With rev-vdW-DF2//r2SCAN+rVV10, we obtain for the reaction O(surface) + 1/2 S2(g) → S(surface) + 1/2 O2(g) on initially bare rutile SnO2(110), after replacing 1.6 O per nm² by S (1.29 nm² cell) (remark: not checked against measurements; sensitive to the slab's thickness) a coverage-averaged reaction energy, 0 → this coverage of 1.00 eV.

With RPBE//r2SCAN+rVV10, we obtain for the reaction I(g) → I(surface) on I-adsorbed Si(100) (θ = 6.8 I/nm², clean starting surface: p(2×2), buckled dimers) (1.18 nm² cell) (remark: r2SCAN+rVV10 missed its lab check on metals) a coverage-averaged reaction energy, 0 → this coverage of -2.29 eV.

Calculations on the reaction Cl(g) → Cl(surface) on Cl adsorbed on clean GaN(10-10), coverage 4.1 nm⁻² (0.99 nm² cell) with RPBE//r2SCAN+rVV10 (remark: not checked against measurements) yield a coverage-averaged reaction energy, 0 → this coverage of -2.39 eV.

With rev-vdW-DF2//r2SCAN+rVV10, we obtain for the reaction Cl(g) → Cl(surface) on Cl adsorbed on clean ZrN(100), coverage 2.4 nm⁻² (0.84 nm² cell) (remark: not checked against measurements) a coverage-averaged reaction energy, 0 → this coverage of -4.48 eV.

Calculations on the reaction 1/2 I2(g) → I(surface) on initially bare 4H-SiC(11-20) slab + 3.7 I nm⁻² (1.07 nm² cell) with RPBE//r2SCAN+rVV10 (remark: r2SCAN+rVV10 missed its lab check on metals) yield a coverage-averaged reaction energy, 0 → this coverage of -0.94 eV and a mean energy change of the reaction on going from 1.9 nm⁻² to this coverage of -0.92 eV.

With HSE06//r2SCAN+rVV10, we obtain for the reaction O(surface) + Br2(g) → 2 Br(surface) + 1/2 O2(g) on amorphous Al2O3 with 2.7 oxygen atoms per nm² of its clean surface exchanged for bromine at 2 Br per O (1.11 nm² cell) (remark: not checked against measurements; a rebuilt layer, which a real surface needn't reach; one patch of a glass that a learned potential made) a coverage-averaged reaction energy, 0 → this coverage of 0.33 eV.

Calculations on the reaction HCl(g) → Cl(surface) + 1/2 H2(g) on initially bare In0.5Ga0.5As(110), after adsorbing 16.5 Cl per nm² (1.46 nm² cell) with r2SCAN+rVV10 (remark: this method missed its lab check on metals; a rebuilt layer, which a real surface needn't reach; the alloy is an ordered stand-in) yield a coverage-averaged reaction energy, 0 → this coverage of -0.63 eV.

With RPBE//r2SCAN+rVV10, we obtain for the reaction HCl(g) → HCl(surface, split or whole) on restructured a-SiO2 with OH groups after adsorption of 1.4 HCl molecules per nm² (1.45 nm² cell) (remark: not checked against measurements; a rebuilt layer, which a real surface needn't reach; one patch of a glass that a learned potential made) a mean energy change of the reaction on going from 0.7 nm⁻² to this coverage of -0.20 eV.

Calculations on the reaction 1/2 O2(g) → O(surface) on diamond(100)-(2×1), with one H on each dimer atom, after adsorbing 7.9 O per nm² (1.01 nm² cell) with HSE06//r2SCAN+rVV10 (remark: r2SCAN+rVV10 missed its lab check on metals) yield a coverage-averaged reaction energy, 0 → this coverage of -1.78 eV and a mean energy change of the reaction on going from 2.0 nm⁻² to this coverage of -1.82 eV.

Calculations on the reaction HBr(g) → Br(surface) + 1/2 H2(g) on bare Mo(100) following bromine adsorption, 15.2 × 10¹⁴ cm⁻² Br added (0.79 nm² cell) with r2SCAN+rVV10 (remark: this method missed its lab check; a rebuilt layer, which a real surface needn't reach; r2SCAN+rVV10's magnetism here may be an artefact) yield a coverage-averaged reaction energy, 0 → this coverage of -1.44 eV.

With rev-vdW-DF2//r2SCAN+rVV10, we obtain for the reaction HCl(g) → HCl(surface, split or whole) on rearranged hydroxyl-terminated (OH) hexagonal La2O3(0001) slab after HCl adsorption at 3.3 molecules nm⁻² (1.20 nm² cell) (remark: not checked against measurements; a rebuilt layer, which a real surface needn't reach) a mean energy change of the reaction on going from 1.7 nm⁻² to this coverage of -2.01 eV.

Calculations on the reaction HBr(g) → HBr(surface, split or whole) on initially clean anatase TiO2(001) after adsorption of 10.9 HBr/nm² (1.28 nm² cell) with RPBE//r2SCAN+rVV10 (remark: not checked against measurements; a lower structure may exist; a rebuilt layer, which a real surface needn't reach; the starting surface has a lower form) yield a coverage-averaged reaction energy, 0 → this coverage of -0.40 eV and a mean energy change of the reaction on going from 7.0 nm⁻² to this coverage of -0.04 eV.